DFT results

r²SCAN run on SrB2O4 (C2) finished: electronic permittivity = 2.65, lowest optical vibration at Γ = 109 cm⁻¹, highest vibration at Γ, with the longitudinal shift = 1588 cm⁻¹
HSE06, on the structure from r²SCAN+U run on Na2MgMnF6 (R3) finished: electronic permittivity = 1.95